two-step (AB) thermal ALD of Mo on single-crystal Mo(321), A = MoO2Br2, B = B2H6, doses: 10 Pa for 2 s then 100 Pa for 10 s, with 5 s purges by a mean-field microkinetic model on optB88-vdW//rev-vdW-DF2 (worse than guessing on published processes) (remark: this model missed its lab check; every site acts as a step edge in the model; saturation is unsure, as dense layers rebuild the surface; no growth of Mo, with solid B6O favoured; that may be false, as this functional puts deposition too far uphill) => net Mo atom uptake per ALD cycle at 100 °C 0.00 atoms/nm²